First-principles data

formula, functional, interface energy [J/m²]
Li on BP(110), r2SCAN, -0.638
film of Ba on Si(111), r2SCAN, -0.302
film of Y3Ge5 on ZnS(001), r2SCAN, -0.300
"ZrSi2 on Si(110), with segregated As", r2SCAN, 1.13
film of LaGe on Si(110), r2SCAN, 0.406
film of V on InP(100), r2SCAN, -0.539
film of Ag on AlAs(001), r2SCAN, 1.10
V on ZnS(001), r2SCAN, -0.0444